compound	case	theory	shortest adsorbate-to-substrate C–Ir bond distance [Å]	longest iridium-carbon bond length in the adsorbate [Å]	longest C–C bond in the adsorbed species [Å]
Ir(MeCp)(cod) adsorbed on Ir(111) precovered with 5.6 CO per nm²	1.61 nm² cell, cod: 1,5-cyclooctadiene	rev-vdW-DF2	2.31	2.43	1.54